DFT results

* PtGe₃P₂ in P1, triclinic: r2SCAN meta-GGA rigidity modulus 77.9 GPa, elastic modulus 190 GPa, Poisson coefficient 0.22, calculated density 7.08 g/cm³, bulk modulus 114 GPa, Ranganathan–Ostoja-Starzewski anisotropy index 0.74
* Ca₂Pt₃CuSi₄ in P4̄m2, tetragonal: r2SCAN meta-GGA rigidity modulus 46.0 GPa, elastic modulus 123 GPa, Poisson coefficient 0.34, calculated density 8.16 g/cm³, bulk modulus 130 GPa, Ranganathan–Ostoja-Starzewski anisotropy index 0.50